Simulation summary

Task: estimate the HSE06 hybrid DFT result for rhombohedral CsCo2PdCl8 (No. 148).
Answer: calculated band gap Eg 1.29 eV

Task: estimate the HSE06 hybrid DFT result for trigonal RbSb(AsO4)2 (No. 147).
Answer: calculated band gap Eg 4.42 eV

Task: estimate the HSE06 hybrid DFT result for monoclinic Sr2BiOsO6 (No. 12).
Answer: calculated band gap Eg 2.01 eV

Q: What does HSE06 hybrid DFT give for GdOsRhSi2 (I-4m2)?
A: The calculated band gap Eg is 0.00 eV.

Task: estimate the HSE06 hybrid DFT result for rhombohedral As8Se9 (No. 166).
Answer: calculated band gap Eg 0.09 eV

Task: estimate the HSE06 hybrid DFT result for orthorhombic Sc3Se2 (No. 62).
Answer: calculated band gap Eg 0.00 eV

Q: What does r2SCAN+rVV10 give for trigonal NaTlTeCl6 (No. 163)?
A: The calculated band gap Eg is 2.63 eV.

Q: What does HSE06 hybrid DFT give for monoclinic TlPtH2Cl8 (No. 12)?
A: The calculated band gap Eg is 0.82 eV.

Q: What does HSE06 hybrid DFT give for cubic GaF3 (No. 227)?
A: The calculated band gap Eg is 7.93 eV.
As measured, GaF3 (R-3c) has a band gap of 9.8 eV.

Q: What does HSE06 hybrid DFT give for LaCeO2Cl2 (P4mm)?
A: The calculated band gap Eg is 3.45 eV.

Task: estimate the r2SCAN+rVV10 result for triclinic C4H8Li2O8 (No. 2).
Answer: calculated band gap Eg 5.14 eV

Q: What does r2SCAN+rVV10 give for tetragonal SrLa2MgN (No. 123)?
A: The calculated band gap Eg is 0.00 eV.